DFT results

## Mn7Fe2O6 (space group C2/m)
PBEsol results
remark: doubtful
cell volume per atom: 10.1 Å³/atom

## Cd2Sn2STe3 (space group P4mm), constrained to the Pb2Sn2STe3 lattice
LAK results
remark: doubtful
imaginary refractive index (589 nm): 2.007

## C2H8IN (space group C2/m), at 4.5 GPa
r2SCAN+D3(BJ) results
remark: doubtful
directionally averaged hole effective mass (harmonic mean): 2.067 mₑ

## Al2SSe2 (space group I41md)
HSE06 results
cell volume per atom: 27.4 Å³/atom

## SnBrCl (space group Cmmm)
PBEsol results
cell volume per atom: 33.1 Å³/atom

## MgRh6Pt (space group C2/m)
PBEsol results
cell volume per atom: 14.0 Å³/atom

## Ta4TiAl3 (space group Fmmm)
r²SCAN results
cell volume per atom: 16.9 Å³/atom

## karrooite (MgTi2O5) (space group Cmcm), -1.6% isotropic strain within the (010) plane
r²SCAN results
computed minimum direct energy gap: 3.286 eV
experiment: unstrained MgTi2O5 (pseudobrookite, Cmcm): band gap = 3.4 eV